Simulation summary

Interstitial C (charge 0; 1.0 Å into the amorphous SiO2 from the interface; nearest its centre are C at 0.0 Å, O at 1.1 Å and C at 1.3 Å) in a stack of SiO2 on 4H-SiC(1-100) was studied in PBEsol on HSE06 geometries (remark: atoms' shifts narrowly missed their lab check; one small model of the interface; includes a wider rearrangement of the stack; atoms move off their sites), where its defect-induced initial-state Si 2p core-level shift for one atom 2.9 Å from the defect center equals 0.66 eV, its defect-induced initial-state O 1s core-level shift for one atom 3.0 Å from the defect center equals 0.08 eV, its defect-induced initial-state C 1s core-level shift for one atom 3.2 Å from the defect center equals 0.02 eV, its defect-induced initial-state C 1s core-level shift for one atom 3.4 Å from the defect center equals 0.26 eV, its defect-induced initial-state Si 2p core-level shift for one atom 3.4 Å from the defect center equals 0.33 eV and its defect-induced chemical shift of the silicon 2p binding energy (initial state, one atom, lower-valued of 2 environments at 3.5 Å from the defect centre) equals -0.06 eV.